DFT results

1. monoclinic LiTlMnCl$_4$ [P2$_1$/m]: DFT-HSE06 sizes of the largest moments within atomic spheres (Mn) 4.45 μB